DFT results

formula; theory; remark; result
isolated Ir adatom at an W-alloyed B-type step edge on Ir(111) (W in alternate edge sites); transition-state theory on r²SCAN+rVV10; "this method missed its lab check on barriers; the added element's arrangement is assumed; the prefactor is assumed, and may be tenfold off"; "rate constant k(25 °C) per path for descent of the step by the exchange mechanism 0.28 s⁻¹; rate constant k(100 °C) per path for descent of the step by the exchange mechanism 110 s⁻¹; rate constant k(250 °C) per path for descent of the step by the exchange mechanism 110000 s⁻¹; rate constant k(400 °C) per path for descent of the step by the exchange mechanism 4.8e+06 s⁻¹"
single Ru adatom at a B step (with a triangular microfacet) of fcc Co(111); transition-state theory on RPBE; "the same calculation in r2SCAN+rVV10 missed its lab check on barriers; the prefactor is assumed, and may be tenfold off; only a scale, as the barrier is under 3 kT"; rate constant k(400 °C) per path for descent of the step by the exchange mechanism 1.2e+11 s⁻¹
a single Rh adatom at an A step (with a square microfacet), with Co in every second site of its edge, of Rh(111); transition-state theory on RPBE with PBEsol's prefactor; "the same calculation in r2SCAN+rVV10 missed its lab check on barriers; the added element's arrangement is assumed; the prefactor is assumed, and may be tenfold off"; "rate constant k(25 °C) per path for descent of the step by the exchange mechanism 2.4e+08 s⁻¹; rate constant k(100 °C) per path for descent of the step by the exchange mechanism 1.5e+09 s⁻¹; rate constant k(250 °C) per path for descent of the step by the exchange mechanism 1.3e+10 s⁻¹; rate constant k(400 °C) per path for descent of the step by the exchange mechanism 4e+10 s⁻¹"
isolated Mo adatom at a close-packed step edge of Cu(100); transition-state theory on RPBE with r²SCAN+rVV10's prefactor; "the same calculation in r2SCAN+rVV10 missed its lab check on barriers; the adatom is metastable, as it's lower once it enters or rearranges the surface; the prefactor is assumed, and may be tenfold off"; "rate constant k(25 °C) per path for descent of the step by the exchange mechanism 370000 s⁻¹; rate constant k(100 °C) per path for descent of the step by the exchange mechanism 8.7e+06 s⁻¹; rate constant k(250 °C) per path for descent of the step by the exchange mechanism 3.3e+08 s⁻¹; rate constant k(400 °C) per path for descent of the step by the exchange mechanism 2.4e+09 s⁻¹"